Calculated properties

[r2SCAN] MgMoO4 (Cmcm): highest infrared-active longitudinal optical mode frequency = 1010 cm⁻¹